Computed values

| Formula | Space group | Functional | Remark | Formation energy [eV/atom] |
|---|---|---|---|---|
| PbSnO2 | P21/m | SevenNet-0 (machine-learned potential) | doubtful: it includes the strain energy of another functional's geometry | -1.26 |
| ordered Cd0.75Hg0.25Te0.5S0.5 | Cm | DFT-PBEsol | - | -0.36 |
| WPtNi | Imm2 | DFT (LDA) | doubtful: it includes the strain energy of another functional's geometry | -0.26 |
| CdYO2Br | P21/m | DFT-PBEsol | - | -2.20 |
| VAg3 | Pm-3m | MACE-MPA-0 (machine-learned potential) | - | 0.37 |
| TiNbC | P3m1 | DFT-r2SCAN | - | -0.67 |
| ordered Mg0.5Zn0.5SiN2 | Pc | DFT-r2SCAN | doubtful: it includes the strain energy of another functional's geometry | -1.17 |
| TiMo2SnS8 | C2/m | r2SCAN+rVV10 | doubtful: it includes the strain energy of another functional's geometry | -0.85 |
| Zn8S5Se3 | P3m1 | DFT-PBEsol | - | -0.76 |
| BaSrHfSnO6 | P2/m | DFT-r2SCAN | - | -3.13 |
| ordered HgSe0.25Te0.75 | Cm | DFT-r2SCAN | - | -0.19 |
| MgCdZn4O6 | P3m1 | SevenNet-0 (machine-learned potential) | - | -1.57 |